Computed values

formula  symmetry  case  functional  remark  result
MgRuSn4  I4/mcm  (101) surface, ending in half a plane of Mg over Sn  r2SCAN  -  WF 4.0 eV
NdBi<sub>2</sub>O<sub>4</sub>Br  P4/mmm  Mg-for-Nd substitution  HSE06  4f levels left out  trap level E<sub>t</sub> − E<sub>v</sub> (+2/+1) 0.56 eV; trap depth E<sub>c</sub> − E<sub>t</sub> (+2/+1) 1.57 eV; trap level E<sub>t</sub> − E<sub>v</sub> (+1/−1) 0.71 eV; trap depth E<sub>c</sub> − E<sub>t</sub> (+1/−1) 1.42 eV
SrSe<sub>2</sub>O<sub>5</sub> (strontium diselenite)  P-1  (100) surface, terminated by O over O and 2 Se, from the bulk band edges  HSE06  -  valence band maximum below the vacuum level 7.5 eV
Sr<sub>2</sub>P<sub>2</sub>S<sub>6</sub>  P2<sub>1</sub>/c  (100) surface, terminated by S over S and Sr  r2SCAN  -  outward relaxation of surface S atoms relative to the slab center -0.21 angstrom
rhombohedral aluminum fluoride  -  Cu at an interstitial site  HSE06  -  trap level E<sub>t</sub> − E<sub>v</sub> (+2/+1) 2.88 eV; trap depth E<sub>c</sub> − E<sub>t</sub> (+2/+1) 7.64 eV; trap level E<sub>t</sub> − E<sub>v</sub> (+1/0) 9.01 eV; donor ionization energy (+1/0) 1.51 eV; acceptor ionization energy (0/−1) 9.28 eV; trap depth E<sub>c</sub> − E<sub>t</sub> (0/−1) 1.24 eV
UCoGa<sub>5</sub>  P4/mmm  (001) surface, terminated by a half layer of Co over 2 Ga  r2SCAN  -  surface formation energy 1.6 J m-2
C<sub>18</sub>H<sub>6</sub>Ca<sub>3</sub>O<sub>12</sub>  R-3  (01-15) surface, terminated by O (out of CO<sub>3</sub>) over CO<sub>2</sub> (out of CO<sub>3</sub>), H and HC<sub>3</sub>O, from the bulk band edges  r²SCAN+rVV10  -  EA 3.7 eV
B6P  R-3m  neutral B vacancy, site 18h at 0.1 0.9 0.38, B-rich  r2SCAN  -  E<sub>form</sub> 5.2 eV
Ti2InC  P63/mmc  neutral C vacancy, C-rich  r2SCAN  -  E<sub>form</sub> 3.7 eV
juangodoyite Na<sub>2</sub>Cu(CO<sub>3</sub>)<sub>2</sub>  -  (102) surface, terminated by NaO over O  r2SCAN  -  outward relaxation of surface O atoms relative to the slab center -0.95 angstrom; outward relaxation of surface Na atoms relative to the slab center 0.11 angstrom
half-Heusler TmNiBi  -  (100) surface, terminated by TmBi over Ni, from the bulk band edges  HSE06  4f levels left out  valence band maximum below the vacuum level 3.4 eV
fluorite-type platinum dialuminide  Fm-3m  (110) surface, terminated by a half layer of PtAl<sub>2</sub> over PtAl<sub>2</sub>  r2SCAN  -  surface formation energy 1.5 J m-2
3C-silicon carbide  -  interstitial Be diffusion, doubly positive  CCSD(T) embedded in RPA+  this method missed its lab check  three-dimensional diffusion barrier 2.64 eV
WMoS4  Amm2  S on Mo's site  r²SCAN+rVV10 with HSE06 band edges  -  acceptor ionization energy (0/−1) 0.81 eV; trap depth E<sub>c</sub> − E<sub>t</sub> (0/−1) 0.72 eV; trap level E<sub>t</sub> − E<sub>v</sub> (−1/−2) 1.37 eV; trap depth E<sub>c</sub> − E<sub>t</sub> (−1/−2) 0.16 eV
α-zinc sulfate  -  (100) surface, terminated by a half layer of Zn over 3 O  r2SCAN  -  surface formation energy 0.7 J m-2
Cu<sub>2</sub>Te<sub>2</sub>O<sub>5</sub>Cl<sub>2</sub>  P-4  (110) surface, terminated by O over Cl  r2SCAN  -  isotropic surface stress f (tensile positive) 0.4 N/m